rhombohedral Al4NiPtRu2 (R-3m, no. 166), (11-20) surface, 10.5 Å film / MS-B86bl / work function Φ: 4.8 eV
tetragonal Al4Ti (I4/m, no. 87) / GAM / density of states within about 0.4 eV of the Fermi energy: 0.637 states/eV per atom